At the HSE level, Fe in an interstitial position (Fe_i) in β-Si3N4 (charge +2, spin 2, about Ci symmetry, nucleus: Si with 4 N at 1.70 to 1.77 Å, 2.83 Å from the atom with the most spin, mean of 2 alike, the higher in isotropic coupling's size of 2 such) (remark: the isotropic part lacks core polarization) shows a principal ²⁹Si hyperfine value (smallest in size) of 0.38 MHz, a principal ²⁹Si hyperfine value (middle in size) of 0.41 MHz and a principal ²⁹Si hyperfine value (largest in size) of -1.49 MHz.
According to HSE, Fe in an interstitial position next to Sn on a lattice site (Fe_i–Sn_Si) in diamond cubic Si (charge +1, spin 3/2, about C2v symmetry, nucleus: Si with 4 Si at 2.35 to 2.36 Å, 4.77 Å from the atom with the most spin, mean of 2 alike) (remark: the isotropic part lacks core polarization) has a principal ²⁹Si hyperfine value (smallest in size) of 2.54 MHz, a principal ²⁹Si hyperfine value (middle in size) of 2.72 MHz and a principal ²⁹Si hyperfine value (largest in size) of 2.79 MHz.
At the HSE level, substitutional Fe on the Si site (Fe_Si) in 4H-SiC (4H polytype, charge 0, spin 2, on the hexagonal site of Si, about Cs symmetry, nucleus: Si with 4 C at 1.86 to 1.89 Å, 3.09 Å from the atom with the most spin, the lower in isotropic coupling's size of 2 such) (remark: the isotropic part lacks core polarization) shows a principal ²⁹Si hyperfine value (smallest in size) of -2.37 MHz, a principal ²⁹Si hyperfine value (middle in size) of -2.90 MHz and a principal ²⁹Si hyperfine value (largest in size) of -5.26 MHz.